C5H5N2NaO4 (P-1) / hybrid DFT (HSE06) / computed E_g (monolayer) 2.80 eV
ordered Mg0.125Cd0.875O (P3m1, no. 156), point defect H(i) / r2SCAN with HSE06 band edges / ε(+/0) − E_v 1.44 eV / donor ionization energy (+/0) 0.02 eV
BaNiCo3O8 (R-3m, no. 166), (10-11) slab, terminated by 2 O, with BaCo2 beneath / DFT (r2SCAN) / WF 5.5 eV
ScTiFe4 (F-43m, no. 216), (1 1 1) slab, terminated by 3 Fe, with Ti beneath / DFT (r2SCAN) / WF 4.4 eV
Y3InO6 (R-3, no. 148), point defect Vac(O), 18f site at (0.03, 0.21, 0.4) / hybrid DFT (HSE06) (remark: further charges may be stable) / ε(2+/+) − E_v 2.88 eV / E_c − ε(2+/+) 2.32 eV / ε(+/0) − E_v 3.09 eV / donor ionization energy (+/0) 2.11 eV
antiperovskite Ni3InN, (1 1 1) slab, terminated by a half layer of N, with Ni3In beneath / DFT (r2SCAN) / half the trace of the surface stress tensor (tensile positive) 2.5 N/m
hexagonal La2O3, N(O)–N(O) complex / DFT (r2SCAN) (remark: a level of N_O–N_O may be missing) / ε(3+/2+) − E_v 1.72 eV / ε(2+/2-) − E_v 2.22 eV
Rh2Sn (Pnma, no. 62), (1 0 0) slab, Rh-terminated, with Rh and Sn beneath / DFT (r2SCAN) / half the trace of the surface stress tensor (tensile positive) 0.9 N/m
SrLaPS (R3m, no. 160), (11-20) slab, SrLaPS-terminated, with SrLaPS beneath / r2SCAN+rVV10 / specific surface energy 1.2 J/m2
V2.5Ti2.5Te4 (I4/m, no. 87), disordered solid solution / DFT (r2SCAN) / mean nearest-neighbour Ti–Ti distance 2.90 Å / mean first-shell distance R for Ti–V pairs 2.90 Å / mean first-shell distance R for Ti–Te pairs 2.86 Å / mean nearest-neighbour V–V distance 2.83 Å / mean first-shell distance R for V–Te pairs 2.84 Å
CuAu-I ordered In0.5Ga0.5As (P-4m2, no. 115), point defect Vac(Ga), at the allowed chemical potentials that minimize its formation energy / r2SCAN+rVV10 with HSE06 band edges (remark: further charges may be stable) / E_f(q = +1, E_F = E_VBM) 1.77 eV / E_f(q = 0, E_F = E_VBM) 2.40 eV / E_f(q = -1, E_F = E_VBM) 3.03 eV / E_f(q = -2, E_F = E_VBM) 3.46 eV / E_f(q = -3, E_F = E_VBM) 3.94 eV
MgSiAsP (I212121, no. 24), point defect Vac(As) / DD-RSH-CAM / acceptor ionization energy (0/-) 1.32 eV / E_c − ε(0/-) 0.71 eV
Ba3Sr4O7 (Immm, no. 71), Ba_Sr + Sr_Ba antisite pair, charge: 0 / DFT (r2SCAN) / swap energy ΔE_swap for two nearby atoms -0.24 eV
double perovskite Ca3WO6, point defect La(Ca), Wyckoff 4e, x = 0.23, y = 0.06, z = 0.74 / r2SCAN with HSE06 band edges (remark: further charges may be stable) / unpaired electron count at charge +1 0.00 / unpaired electron count at charge 0 1
Rb2HgO2 (I4/mmm), (101) surface, ending in Rb over O, from the bulk band edges / hybrid DFT (HSE06) / electron affinity χ 0.5 eV
Y2Mo3O12 (Pba2, no. 32), point defect F(O), Wyck. 4c, x/a = 0.18, y/b = 0.37, z/c = 0.64 / r2SCAN with HSE06 band edges / full width at half maximum of the emission band at room temperature for hole capture at charge 0 0.76 eV
Hf6C4As (Cmcm, no. 63), neutral point defect Vac(As), arsenic chemical potential at its upper limit / DFT (r2SCAN) / E_f 3.6 eV
Sc2FeSi2 (C2/m, no. 12), (2 0 -1) slab, Sc-terminated, with ScSi beneath / DFT (r2SCAN) / specific surface energy 1.3 J/m2
hexagonal GeO2, Al(Ge)–Vac(O) complex / hybrid DFT (HSE06) (remark: a lower state of Al_Ge–v_O(+2) may be missing) / ε(2+/+) − E_v 0.45 eV / E_c − ε(2+/+) 5.01 eV
Sn3SbSe6 (P21/m, no. 11) / r2SCAN+rVV10 / layer exfoliation energy 29.8 meV/Å² / E_exfol/atom 92 meV atom⁻¹ / single-layer electronic density of states at the Fermi energy 0.30 per eV per atom / single-layer band overlap 0.49 eV / single-layer work function Φ 4.58 eV
SnTe (Pnma), (100) surface, ending in Sn over Te, from the bulk band edges / hybrid DFT (HSE06) / electron affinity χ 3.9 eV [lab value: SnTe (cubic, Fm-3m): electron affinity 4.5 eV (298 K)]
Ga2SnO4 (Ama2), (120) surface, ending in half a plane of O over O and Ga / DFT (r2SCAN) / occupied surface-state level above the bulk VBM 0.99 eV / energy of the lowest unoccupied surface state below the CBM 0.67 eV / half the trace of the surface stress tensor (tensile positive) -0.9 N/m
TiPtGa (P63/mmc, no. 194), (10-10) slab, PtGa-terminated, with 2 Ti beneath / DFT (r2SCAN) / specific surface energy 2.2 J/m2
cristobalite-type BPO4 (I-4), (112) surface, ending in half a plane of O over BP, from the bulk band edges / hybrid DFT (HSE06) / valence band maximum below the vacuum level 12.3 eV
HfAs8O18 (C2/c), Cl on O's site, site 8f at 0.2 0.44 0.56 / r2SCAN with HSE06 band edges / ε(+/-) − E_v 2.37 eV / E_c − ε(+/-) 2.78 eV
garnet-type Ca3Sc2Ge3O12, neutral point defect Vac(Sc), scandium chemical potential at its upper limit / DFT (r2SCAN) / E_f 15.4 eV
Ba2Cu2O5 (Pna21), (100) surface, ending in O (out of BaO) over Cu, Ba (out of BaO) and O / DFT (r2SCAN) / occupied surface-state level above the bulk VBM 0.56 eV / half the trace of the surface stress tensor (tensile positive) 1.0 N/m
CuHgSeBr (Pmma, no. 51), point defect H(i) / r2SCAN+rVV10 with HSE06 band edges / unpaired electron count at charge +1 0.00 / unpaired electron count at charge 0 1 / unpaired electron count at charge -1 0.00
Ti3VC2 (Imma, no. 74), (0 1 0) slab, Ti-terminated, with TiVC2 beneath / DFT (r2SCAN) / WF 3.5 eV
β-BaCu4S3, point defect Mg(Cu), Wyckoff position 8f (0, 0.5, 0.13), at the chemical potential limit most favorable to the defect / r2SCAN with HSE06 band edges (remark: The perfect crystal gains by a distortion that a defect or a carrier set off in another calculation, so it is probably unstable at 0 K, and these numbers are for the undistorted form) / defect formation energy at mid-gap 0.71 eV
anatase TiO2 (I41/amd), Mg on Ti's site next to a vacancy of O / hybrid DFT (HSE06) / total magnetic moment in charge state 0 0 Bohr magnetons
BaAgSeF (P4/nmm, no. 129), point defect N(Se), at the allowed chemical potentials that minimize its formation energy / r2SCAN with HSE06 band edges / E_f(q = +1, E_F = E_VBM) 4.42 eV / E_f(q = 0, E_F = E_VBM) 4.71 eV / E_f(q = -1, E_F = E_VBM) 5.96 eV